DFT results

Calculations on tetragonal Ir2La2P3Pt2 in I-4m2 with PET-MAD-S 1.6 (machine-learned potential) yield a formation energy per atom of -1.20 eV/atom.

With optB86b-vdW, we obtain for K substituting for Ti in cubic Laves phase Co2Ti (1/8 substitution) a mean density of states in a window of roughly ±0.4 eV centred on E_F of 1.360 states/eV per atom.

Calculations on a slab model of the (110) surface of Au8Cu2Mn (about 8 Å thick (on the ordered crystal's own axes), with Hg for the outermost Au) with DFT (PBEsol) yield a net magnetic moment μ of 0.39 μ_B/atom.

Calculations on tetragonal ordered AuBr0.5I0.5 in P42cm with rVV10 yield a formation energy per atom of -0.28 eV/atom.

Calculations on the (100) surface of Ba5SSe4 in Immm (6.9 Å film) with HISS yield a calculated E_g (direct) of 2.171 eV.

With TM, we obtain for a neutral native selenium interstitial (Se_i) in rhombohedral PS3Se4Y8 in R-3m (32-atom cell) a mean density of states in a window of roughly ±0.4 eV centred on E_F of 0.363 states/eV per atom.

With r2SCAN+rVV10, we obtain for the (110) surface of Rh3Pt in P4/mmm (7.6 Å film) a mean density of states in a window of roughly ±0.2 eV centred on E_F of 1.702 states/eV per atom.

With hybrid DFT (HSE06), we obtain for a neutral native zirconium interstitial (Zr_i) in tetragonal GaZnZr4 in I422 (24-atom cell) a mean density of states in a window of roughly ±0.4 eV centred on E_F of 0.638 states/eV per atom.

With DFT (PBEsol), we obtain for a neutral yttrium vacancy (V_Y) (site 2 of 2) in tetragonal La12ScY3 in P4/mmm (32-atom cell) a mean density of states in a window of roughly ±0.4 eV centred on E_F of 1.500 states/eV per atom.

Calculations on germanium incorporated on the gallium sublattice (Ge_Ga) (10-fold site) in orthorhombic Cu2Ga3Sc3 in Cmcm (1 in 18) with DFT (PBEsol) yield a mean density of states in a window of roughly ±0.4 eV centred on E_F of 0.657 states/eV per atom.

Calculations on a neutral potassium vacancy (V_K) in cubic K2O6RuTi in Fm-3m (40-atom cell, from the pure elements) with hybrid DFT (HSE06) (remark: doubtful: it includes the strain energy of another functional's geometry) yield a defect formation energy of 4.03 eV.

Calculations on an atomically thin sheet of tetragonal Ni5Se2Si in I4/mmm (1 layer) with DFT (LDA) (remark: doubtful: it includes the strain energy of another functional's geometry) yield a formation energy per atom of -0.43 eV/atom.

With DFT (PBEsol), we obtain for a neutral titanium vacancy (V_Ti) in tetragonal Al2AuTi in P4/mmm (32-atom cell) a mean density of states in a window of roughly ±0.4 eV centred on E_F of 0.499 states/eV per atom.

With DFT (r2SCAN), we obtain for monoclinic O8Sb2TaV in Cm a mean atomic volume of 13.1 Å³ per atom.

With BLYP, we obtain for orthorhombic GaIrLaY(010) in Amm2 (8.3 Å film) a work function φ of 1.82 eV.

With r2SCAN+D3(BJ)-ATM, we obtain for the (11-20) surface of AgCu3 in R-3m (6.6 Å film) (remark: doubtful: it includes the strain energy of another functional's geometry) a surface energy of 1.55 J m⁻².

Calculations on LaFe2Si in R-3m with optPBE-vdW yield a mean density of states in a window of roughly ±0.2 eV centred on E_F of 0.694 states/eV per atom, a ⟨v_F⟩ of 3.082 10⁵ m/s, a spin polarisation in the vicinity of the Fermi level of 4.30 % and a highest spin moment of any atom of 1.495 μB.

With DFT (PBEsol), we obtain for L10 FeNi (remark: doubtful: the cell and its end members may not have kept one structure) a ΔE_mix vs. Fm-3m Ni and Fm-3m Fe of -85.29 meV/atom.

With PET-OMat-S (machine-learned potential), we obtain for orthorhombic CoFe7 in Fmmm a lowest Γ-point phonon frequency excluding acoustic modes (imaginary reported as negative) of 148.3 cm-1.

Calculations on iodine incorporated on the tellurium sublattice (I_Te) in orthorhombic SnTe2Y3 in Immm (5.56% I) with hybrid DFT (HSE06) yield a mean density of states in a window of roughly ±0.4 eV centred on E_F of 0.324 states/eV per atom.

With DFT (PBEsol), we obtain for monoclinic Ag7Au2Ga2 in C2/m a formation energy per atom of -0.04 eV/atom.

With hybrid DFT (HSE06), we obtain for a neutral Cu vacancy in YCu6O8Cl in Fm-3m (32-atom cell, from the pure elements) (remark: doubtful: it includes the strain energy of another functional's geometry) a defect formation energy of 2.44 eV.

With DFT (PBEsol), we obtain for a slab model of the (010) surface of ytterbium(III) fluoride (about 10 Å thick) a lattice parameter a of 4.622 Å, a cell parameter along the b axis of 6.070 Å, an average nearest-neighbor distance of 2.193 Å and an out-of-plane distance between the outermost atoms of 9.245 Å.

Calculations on tetragonal Ag8As in I4/mmm with DFT (LDA) (remark: doubtful: it includes the strain energy of another functional's geometry) yield a formation energy per atom of 0.06 eV/atom.

With OFR2, we obtain for orthorhombic ordered Ba0.5Sr0.5Al2S4 in C222 a formation energy per atom of -1.61 eV/atom.

Calculations on Cu substituting for Ir (next to 12 Ir) in Ir3Rh in P4/mmm (1 in 24) with DFT (PBEsol) yield a substitution energy of 0.51 eV.

With DFT (PBEsol), we obtain for neutral antisite aluminum on the niobium sublattice (Al_Nb) (8-fold site) in tetragonal AlCr4Nb5 in P4/mmm (40-atom cell) a mean density of states in a window of roughly ±0.4 eV centred on E_F of 0.992 states/eV per atom, a spin polarisation in the vicinity of the Fermi level of -7.07 %, a total magnetic moment per cell of 4.16 μB and a highest spin moment of any atom of 0.561 μB.

Calculations on tin incorporated on the aluminum sublattice (Sn_Al) (site 1 of 3) in tetragonal Al4Cu3La2Pd in P-4m2 (1 in 16) with SevenNet-0 (machine-learned potential) yield a substitution energy of 0.05 eV.

With SG4, we obtain for monoclinic Ag4In2Zn(100) in C2/m (11.9 Å film) (remark: doubtful) a mean density of states in a window of roughly ±0.2 eV centred on E_F of 0.318 states/eV per atom.

With B1WC, we obtain for neutral antisite antimony on the indium sublattice (Sb_In) in orthorhombic ordered In0.25Ga0.75P0.75Sb0.25 in Pmm2 (32-atom cell) a calculated largest energy gap near the Fermi level of 0.872 eV and a calculated E_gap (HOMO-LUMO) of 0.872 eV.

With OFR2, we obtain for manganese incorporated on the vanadium sublattice (Mn_V) in vanadium aluminium carbide MAX phase in P63/mmc (1 in 16) (remark: doubtful: it includes the strain energy of another functional's geometry) a substitution energy of 1.03 eV.

Calculations on the (11-20) surface of LaIrAl2 in R3m (8.7 Å film) with vdW-DF3-opt2 yield a work function φ of 3.93 eV.